DFT results

When PmAl2Ge2 [P-3m1, No. 164] is calculated with GGA-PBEsol, the theoretical density is 5.42 g/cm^3, the formation energy ΔEcp relative to the most competing phases is -7 meV/atom and the total density of states (TDOS) at EF is 0.32 per eV per atom.

When TlHoSe2 [R-3m, No. 166] is calculated with HSE (remark: 4f levels left out), the calculated VBM–CBM gap is 1.68 eV.

We ran r²SCAN on PaUTi [P-3m1, No. 164] and found that its formation enthalpy is -0.03 eV per atom.

We ran r²SCAN on Ni3MnO7 [P-1] and found that its bulk modulus K is 206 GPa.

When YCBr [C2/m, No. 12] is calculated with r2SCAN+D4, the net magnetization is 0.00 μB per atom.

We ran r2SCAN+rVV10 on CsCdTe2 [P21/c, No. 14] and found that its formation enthalpy is -0.66 eV per atom.

We ran r²SCAN on LuSc3Mo4C8 [P-3m1, No. 164] and found that its atomic volume is 11.3 Å³ per atom.

When Ba11CdTe4O24 [I41/a, No. 88] is calculated with r2SCAN+rVV10, the formation enthalpy is -2.50 eV per atom.